Computed values

binary-encounter-Bethe (BEB) theory on Hartree-Fock orbitals with an ωB97M-V threshold run on gaseous WCl5(PMe3), name: pentachloro(trimethylphosphine)tungsten (remark: not checked against measurements; its ionization threshold is unsure; Hartree-Fock's electronic state may differ from DFT's) finished: total electron-impact ionization cross section Q_ion(10 eV) = 0.168 Å², total electron-impact ionization cross section Q_ion(12 eV) = 0.565 Å², total electron-impact ionization cross section Q_ion(15 eV) = 3.33 Å², total electron-impact ionization cross section Q_ion(20 eV) = 10.5 Å², total electron-impact ionization cross section Q_ion(30 eV) = 20.6 Å², total electron-impact ionization cross section Q_ion(50 eV) = 29.0 Å²
LAK ΔSCF on r²SCAN geometries run on amorphous InGaZnO4 of low density (5.24 g/cm³), O atom (of a hydroxyl; neighbours Zn at 2.15 Å (which has 5 O), In at 2.21 Å (6 O), In at 2.31 Å (5 O); H at 0.967 Å; 0.97 Å from the defect) at interstitial H (charge -1; as a hydroxyl; nearest metals Zn at 2.6 Å, In at 2.7 Å, In at 2.7 Å, Ga at 3.0 Å and Ga at 3.3 Å) (remark: a learned potential made the glass; metals trap two of the electrons, and in HSE06 such forms are almost never as stable as charge +1; includes a lasting rearrangement of the glass; without the cell's charged background, about 0.2 eV higher per unit of positive charge) finished: O 1s core-level shift (CLS) from the mean O binding energy in the pristine film = 1.57 eV
harmonic transition-state theory on rev-vdW-DF2 run on reaction Al(CH3CH(CH2)CH3)3Cl* + Ti(N(CH3)2)2Cl* → Ti(CH3CH(CH2)CH3)(N(CH3)2)2Cl* + Al(CH3CH(CH2)CH3)2Cl* on Al-terminated γ-TiAl(110) (remark: this method missed its lab check on barriers) finished: log₁₀(k_−1/s⁻¹), reverse step, per site with θ = 1 for each reacting adsorbate, T = 300 °C = -0.7
r²SCAN+rVV10 run on unsupported 3-cation-layer Hf0.5Zr0.5O2 (110) slab cleaved from the centrosymmetric orthorhombic Pbcn phase, indexed on a 5.0 × 5.7 × 5.2 Å cell, Hf and Zr in alternate planes, bare (remark: not checked against measurements) finished: in-plane surface stress τ in the direction of the 5.21 Å cell vector (positive in tension) = -3.17 N/m, surface stress ⊥ 5.21 Å cell edge (+ tensile, − compressive) = -0.49 N/m, absolute shear surface stress along the 5.21 Å lattice vector = 0.35 N/m
r²SCAN+rVV10 run on amorphous carbon-doped silicon oxide (SiCOH) with a methyl/Si molar ratio of two thirds (represented by Si27C18O45H54), reaction Si-CH3 + H2O → Si-OH + CH4 of one molecule with one Si-CH3 bond, at one 1.83 Å bond picked for a low transition state, with the attacked Si bonded to 3 O and 1 C, and the leaving C to 3 H and 1 Si at angles of 110°, 111° and 113° to the bond (remark: the glass is a bond-switching model) finished: zero-point contribution to the precursor-state energy (referenced to the gas-phase molecule and pristine glass) = 0.08 eV, transition-state ΔZPE with respect to the free molecule and the bare glass = -0.03 eV, change in zero-point energy on reaction, from the free gas and the empty glass to the reacted glass and the free by-product = 0.03 eV
transition-state theory on optB88-vdW//r²SCAN+rVV10 run on bare Ru(0001) surface, reaction Mo(NMe2)4 → Mo(NMe2)3* + NMe2* (Mo(NMe2)4 = tetrakis(dimethylamido)molybdenum), 1.01 nm² cell, gas at 10 Pa (remark: r2SCAN+rVV10 missed its lab check on sticking probabilities; a structure isn't fully relaxed; crowded by its periodic images; the path was followed in a higher electronic state; with estimated vibrations) finished: log10 of the site-normalized net reaction rate in s⁻¹ at 150 °C, with competing channels neglected = 4.2, log10 of the site-normalized net reaction rate in s⁻¹ at 250 °C, with competing channels neglected = 4.1, log10 of the site-normalized net reaction rate in s⁻¹ at 350 °C, with competing channels neglected = 4.1, log10 of the site-normalized net reaction rate in s⁻¹ at 450 °C, with competing channels neglected = 4.1
CCSD(T)//ωB97X-D3(BJ) run on process e⁻ + Ti(NH2)3 → Ti(NH2)2 + NH2⁻ (dissociative attachment, gas phase) (remark: not checked against measurements) finished: minimum energy thermochemically required for the reaction at 0 K = 3.53 eV
rev-vdW-DF2//r²SCAN+rVV10 run on Si(100)-(2×1) with one OH and one H on each dimer, all OH on the same side of the dimer row, after replacing 2.5 OH per nm² by Cl, 1.18 nm² cell (remark: r2SCAN+rVV10 missed its lab check on level shifts) finished: change in vacuum level on surface modification, aligned to the potential in the slab interior = 0.73 eV